{"formula": "Sn2Ge5Si", "sg": "#160", "case": "-1% biaxial strain in the (0001) plane", "xc": "SCAN", "N(E) within ~0.2 eV of EF [states/eV per atom]": 0.149}
{"formula": "LaPbAlNbO6", "sg": "#216", "xc": "PBE+SOC", "N(E) within ~0.2 eV of EF [states/eV per atom]": 0.568}
{"formula": "Sr2ZrRuO6", "sg": "P4/mmm", "xc": "LAK", "remark": "not the ground state", "N(E) within ~0.2 eV of EF [states/eV per atom]": 0.190, "spin polarization ratio near the Fermi energy [%]": -89.57}
{"formula": "Au3Ag3Sn2", "sg": "#25", "case": "at 10 GPa", "xc": "MS2", "N(E) within ~0.2 eV of EF [states/eV per atom]": 0.306}